Formula  System  Theory  Remark  Result
dissociative attachment (e + WCl → W⁻ + Cl, gas phase)  -  ωB97M-V//ωB97X-D3(BJ)  not checked against measurements  thermodynamic threshold (T = 0 K) 3.22 eV
amorphous SiO2 surface with an OH density of 4.1 nm⁻²  reaction [C4H12NSi]* + Mo(PhEt)2 → [C4H12NSi]Mo(PhEt)* + PhEt (Mo(PhEt)2 = bis(ethylbenzene)molybdenum) at a full inhibitor layer of bis(dimethylamino)dimethylsilane (bound by SiMe2(NMe2)2 + H* → SiC4H12N* + C2H7N; 2.1 per nm²), 1.45 nm² supercell  optB88-vdW//r2SCAN+rVV10  not checked against measurements; from a constrained structure, not a true saddle; one patch of a glass that a learned potential made; the slab has a lower form  saddle-point energy relative to the isolated reactants 0.84 eV; energy barrier with respect to the adsorbed state 1.90 eV